DFT results

| Compound | System | Functional | Outward z-displacement of Si at time 56.05 fs [Å] | Outward z-displacement of Si at time 68.57 fs [Å] | Outward z-displacement of Si at time 81.77 fs [Å] | Outward z-displacement of Si at time 99.37 fs [Å] | Outward z-displacement of Si at time 119.17 fs [Å] | Outward z-displacement of Si at time 145.57 fs [Å] |
|---|---|---|---|---|---|---|---|---|
| Si0.5Ge0.5(100)-(2×1), with one H on each dimer atom | recoil ejection of Si from the surface, kick along the outward normal to the Si atom, which has 3 Si-Ge and 1 Si-Si bonds to the surface and lies 2.69 Å below the highest atom, 1.22 nm² cell at 0 K, one trajectory after a recoil of 11.6 eV | r2SCAN molecular dynamics | 3.55 | 4.07 | 4.53 | 5.05 | 5.52 | 6.03 |